Calculations on the etch step (*Ge)(*GeH)2GeH + H2O(g) + H2O(g) → (*Ge)(*GeH)2Ge(OH) + H2(g) + H2O(g) (H2O replacing H, with a second H2O as the proton's relay) on H-terminated Ge(110) (one H per surface Ge atom) (A_cell = 1.36 nm²) with transition-state theory on r²SCAN+rVV10 (remark: this method missed its lab check on barriers) yield a log₁₀ of the surface reaction rate constant k (s⁻¹) from the adsorbed state at 25 °C of -14.8, a log₁₀ of the surface reaction rate constant k (s⁻¹) from the adsorbed state at 250 °C of -4.4 and a log₁₀ of the surface reaction rate constant k (s⁻¹) from the adsorbed state at 600 °C of 1.0. Calculations on the band of the antisymmetric N-H stretch of weakly hydrogen-bonded NH2 bonded to Al and Hf (one mode per cell) at the reacting site after the step N-H* + Hf(NEtMe)4 → N-Hf(NEtMe)3* + HNEtMe on (NH2 + H)/AlN(10-10) at full coverage (one NH2 atop each surface Al, one H atop each surface N) (0.9 nm² per periodic cell) with DFT (PBEsol) (remark: the product may have lower forms) yield an avg. bond length (stretching bonds) of 1.034 Å.